Computed values

Formula	Space group	Functional	Density ρ [g cm⁻³]	Energy above the convex hull of competing phases [meV per atom]	Cohesive energy per atom [eV/atom]	Total DOS at the Fermi energy [per eV per atom]
AuSb	Pmma	r²SCAN+rVV10	11.88	91	3.21	0.47